Computed values

1. LiAgSb (space group F-43m): r2SCAN meta-GGA ΔE_f -0.30 eV/atom
2. La2IrGe2 (space group C2/m): r2SCAN meta-GGA ΔE_f -0.89 eV/atom